DFT results

YFeSi (P4/nmm), neutral Y vacancy (V(Y)), 24-site supercell, all Δμ = 0 relative to the elemental phases; r2SCAN; defect formation energy: 3.4 eV
Zr4NiSi4 (C2/m), neutral Zr vacancy (V(Zr)) (next to 3 Ni, 6 Si and 5 Zr), 27-site supercell, all Δμ = 0 relative to the elemental phases; LDA (remark: doubtful: it includes the strain energy of another functional's geometry); defect formation energy: 4.4 eV
In7As5Sb2 (I-4m2), neutral In vacancy (V(In)) (site 3 of 4), 28-site supercell, all Δμ = 0 relative to the elemental phases; r2SCAN; defect formation energy: 2.8 eV
UH2O4 (Cmce), neutral native O interstitial (O(i)), 56-site supercell, all Δμ = 0 relative to the elemental phases; HSE06 (remark: doubtful: it includes the strain energy of another functional's geometry); defect formation energy: 1.5 eV
InSb5Se4Te5, neutral In-on-Te antisite (site 3 of 5) in a sheet, 30-atom cell, from the pure elements; optB88-vdW (remark: doubtful: it includes the strain energy of another functional's geometry); defect formation energy: 1.2 eV
CoGaB2O6 (R-3), neutral O vacancy (V(O)), 40-site supercell, all Δμ = 0 relative to the elemental phases; r2SCAN; defect formation energy: 5.2 eV
Ga3Al3PAs5 (P1), neutral Ga antisite on the Al site (Ga(Al)) (site 2 of 3), 24-site supercell, all Δμ = 0 relative to the elemental phases; LDA (remark: doubtful: it includes the strain energy of another functional's geometry); defect formation energy: 0.4 eV
NaCaLaF6 (P3), neutral F vacancy (V(F)) (next to 2 Ca, 8 F, 1 La and 1 Na), 27-site supercell, all Δμ = 0 relative to the elemental phases; SevenNet-0 (machine-learned potential); defect formation energy: 5.7 eV